Calculated properties

At the DFT (r2SCAN) level, tetragonal CdBiO2I [I4mm, no. 107] shows a lowest optical phonon at the zone centre (negative if imaginary) of 15.96 cm⁻¹. According to rVV10, XeBr2 [I4/mmm] has a lowest optical phonon at the zone centre (negative if imaginary) of 57.96 cm⁻¹. At the DFT (r2SCAN) level, trigonal ordered HgS0.5Se0.5 [P3m1, no. 156] shows a lowest optical phonon at the zone centre (negative if imaginary) of 19.36 cm⁻¹. At the DFT (r2SCAN) level, orthorhombic cadmium metaborate [Cccm, no. 66] (+1.6% uniaxial strain parallel to [100]) shows a lowest optical phonon at the zone centre (negative if imaginary) of 47.77 cm⁻¹, a mean electronic relative permittivity of 3.260 and a long-wavelength refractive index (mean over directions) of 1.806. According to MACE-MPA-0 (machine-learned potential), rhombohedral ordered In0.75Al0.25P0.75Sb0.25 [R3m, no. 160] (fixed In3AlAs3Sb cell) has a lowest optical phonon at the zone centre (negative if imaginary) of 39.38 cm⁻¹. According to AM05, hexagonal sodium peroxide [P63/mmc, no. 194] has a lowest optical phonon at the zone centre (negative if imaginary) of 91.23 cm⁻¹, a mean electronic relative permittivity of 2.633, a long-wavelength refractive index (mean over directions) of 1.623 and a birefringence (extraordinary less ordinary index) of 0.165. At the DFT (r2SCAN) level, tetragonal Ti4NiAu intermetallic [P4/mmm, no. 123] shows a lowest optical phonon at the zone centre (negative if imaginary) of 84.31 cm⁻¹. According to vdW-DF2, LaAlCO [P63mc] has a lowest optical phonon at the zone centre (negative if imaginary) of 76.69 cm⁻¹. At the PET-MAD-S 1.6 (machine-learned potential) level, trigonal Ga4N3As [P3m1, no. 156] shows a lowest optical phonon at the zone centre (negative if imaginary) of 66.51 cm⁻¹. At the DFT (r2SCAN) level, rhombohedral lanthanum indium iron oxide (La2InFeO6) [R-3, no. 148] (remark: not the ground state) shows a lowest optical phonon at the zone centre (negative if imaginary) of 19.67 cm⁻¹. According to DFT (r2SCAN), monoclinic magnesium zinc telluride (Mg2ZnTe3) [Cc, no. 9] has a lowest optical phonon at the zone centre (negative if imaginary) of 42.16 cm⁻¹. According to DFT (PBEsol), roquesite (copper indium sulfide) has a lowest optical phonon at the zone centre (negative if imaginary) of 72.39 cm⁻¹, a mean lattice thermal conductivity at 300 K of 11.65 W/(m K), a lattice thermal conductivity across the c axis at 300 K of 11.58 W/(m K), a lattice thermal conductivity along the c axis at 300 K of 11.81 W/(m K) and a mean lattice thermal conductivity at 300 K with a single isotope of each element of 11.72 W/(m K). In experiments on it, the thermal conductivity is 0.037 W/(cm K) (chalcopyrite).